Computed values

LDA gives the (100) surface plane of Br1 K3 O1 [P4/mbm] (t$_{film}$ = 10.9 Å) (remark: doubtful: it includes the strain energy of another functional's geometry) a surface energy γ of 0.32 J m⁻². PBEsol predicts that stishovite (SiO$_2$) has a low-frequency dielectric constant of 10.6. Experimentally, SiO2 (amorphous, quartz glass) has a static permittivity of 3.8. HSE12s predicts that the (010) surface plane of La3 P1 Se2 [C2/m] (t$_{film}$ = 19.1 Å) has a density of states N(E) averaged over approximately E$_F$ ± 0.2 eV of 0.410 states/eV per atom. rSCAN predicts that Ba3 O4 Pb1 [Amm2] (remark: doubtful: it includes the strain energy of another functional's geometry) has a ΔE$_{mix}$ vs. Pbcm PbO and Pbcm BaO of -28.25 meV per atom.